non-crystalline InGaZnO4 formed by cooling at 270 kelvin per picosecond, Zn atom (bonded to 4 O at 1.92 to 2.06 Å), defect-free, quenched sample 1 by DFT-r2SCAN (remark: such values missed their lab check; a learned potential made the glass) → zinc-67 quadrupolar coupling C_Q 17.7 MHz, quadrupolar asymmetry 0.68